Computed values

DFT-r2SCAN gives Mg<sub>4</sub>In<sub>3</sub>Ga<sub>2</sub> (C2/m, No. 12) a mean Mg Bader volume of 8.2 Å^3, a mean In Bader volume of 33.6 Å^3 and a mean Ga Bader volume of 31.7 Å^3.
r2SCAN+U shifted to the HSE06 gap predicts that CaLaFeCrO<sub>6</sub> (Pc, No. 7) has a n(0) of 2.36, an ion-clamped dielectric constant of 5.58, a real part of the complex refractive index at 589 nm of 2.68, a long-wavelength birefringence of 0.126, a refractive-index anisotropy at 589 nm of 0.204 and a direct absorption edge (α = 1 μm⁻¹) of 2.19 eV.
DFT-r2SCAN predicts that MgAlF5 (P212121) has a computed band-gap energy of 8.33 eV.
DFT-r2SCAN gives LaYAg4 (Cmmm) an elastic constant C<sub>44</sub> of 22.4 GPa, an elastic constant C<sub>55</sub> of 13.2 GPa and an elastic constant C<sub>66</sub> of 18.1 GPa.
DFT-r2SCAN gives Sc<sub>4</sub>Rh<sub>2</sub>PdSn (R-3m, No. 166) a dip position in the reflection spectrum of 530 nm and a reflectivity at the bottom of the spectral dip of 31 %.
r2SCAN with spin–orbit coupling gives Li<sub>2</sub>TlLaO<sub>4</sub> (I-42m, No. 121) a r²SCAN bandgap including SOC of 2.35 eV.
r2SCAN+rVV10 gives Ba<sub>2</sub>ZnZrTe<sub>5</sub> (Cmc2<sub>1</sub>, No. 36) an electron effective mass along [100] of 0.19 m_0, an effective electron mass in the c direction of 1.4 m_0 and a b-axis electron effective mass of 13 m_0.
DFT-r2SCAN gives SrMg<sub>4</sub>Ag (Pmma, No. 51) an elastic constant C<sub>44</sub> of 27.3 GPa, an elastic constant C<sub>55</sub> of 18.6 GPa and an elastic constant C<sub>66</sub> of 36.6 GPa.
DFT-r2SCAN gives BiCu<sub>2</sub>O<sub>4</sub> (I4<sub>1</sub>/a, No. 88) a pressure coefficient of the band gap dE_g/dP of -11.5 meV/GPa, a computed band-gap deformation potential dE_g/d ln V of 1.75 eV, a computed direct-gap volume deformation potential a<sub>V</sub> of 1.72 eV, a volume dependence of the magnetic moment, ∂ln m/∂ln V of 0.01 and a bulk modulus under hydrostatic loading of 152 GPa.
DFT-r2SCAN predicts that Na<sub>2</sub>(O<sub>2</sub>)Cl (C2/m, No. 12) has an average net Bader charge per Na atom of 0.89 e, an average net Bader charge per Cl atom of -0.86 e and an average net Bader charge per O atom of -0.46 e.
DFT-HSE06 gives Pb4(CO3)Cl6·H2O (P21/m) a computed band-gap energy of 4.55 eV.
DFT-r2SCAN gives quaternary Heusler TaFeCoAl a L* value of 75, an a* (CIELAB colour) of 0.00, a CIELAB b* of -5 and a chroma C* of 5.